Simulation summary

compound; space group; system; theory; remark; step dipole moment per period (positive if it lowers the work function) [D]
cobalt disilicide; -; close-packed B-type step (triangular microfacet) on the (111) surface, C1 (fluorite) structure, non-reconstructed stepped (331) surface, whole Si-Co-Si sandwich outermost, stoichiometric one-layer steps between 7.6 Å terraces, energetically most favourable edge in PBEsol halfway between the chemical potential limits, edge coordination down to 6 at Co; RPBE on rescaled PBEsol geometries; such dipoles came out smaller than the few measured ones; 0.166
copper; Fm-3m, cubic; [001] step on the (110) surface, unreconstructed, monatomic step, from vicinal (650), terrace width 13.9 Å; RPBE on rescaled PBEsol geometries; "rough, as it depends on the slab's thickness; such dipoles came out smaller than the few measured ones"; 0.006
nickel disilicide; -; close-packed B-type step (triangular microfacet) on the (111) surface, C1 (fluorite) structure, non-reconstructed stepped (553) surface, whole Si-Ni-Si sandwich outermost, stoichiometric one-layer steps between 14.3 Å terraces, energetically most favourable edge in PBEsol halfway between the chemical potential limits, edge coordination down to 6 at Ni; r2SCAN+rVV10 on rescaled PBEsol geometries; "rough, as it depends on the slab's thickness; such dipoles came out smaller than the few measured ones"; -0.129
ruthenium aluminide; Pm-3m, cubic; ledge along [010] on the (100) surface terminated by the Al layer, unreconstructed, one layer high, from the vicinal (401) surface with terraces 11.9 Å wide, second lowest-energy edge termination in PBEsol at midway chemical potentials, whose least coordinated atom is Al with 8 neighbours, with 0.5 fewer Al atoms per period than the crystal and its terraces would have; DFT-PBEsol; such dipoles came out smaller than the few measured ones; -0.622
titanium nitride; Fm-3m, cubic; [010] step on the (100) surface, unreconstructed, monatomic step, from vicinal (201), terrace width 4.2 Å; RPBE on rescaled PBEsol geometries; "rough, as it depends on the slab's thickness; such dipoles came out smaller than the few measured ones"; -0.021